First-principles data

compound; method; energy from the start [eV]
Si: the Si(001) surface with 1 Al and 2 O added, structure b4cfdb; PBEsol; -2.19
Ge: germanium with 2 C and 1 N added, and 4 Ge removed, in charge state −1, structure e0d561; PBEsol; 0.30